- MnCdV2O7 (C2): PBEsol0 (remark: doubtful: it includes the strain energy of another functional's geometry) mixing energy relative to Mn2V2O7 and Cd2V2O7 in the C2/m structure -0.159 meV atom⁻¹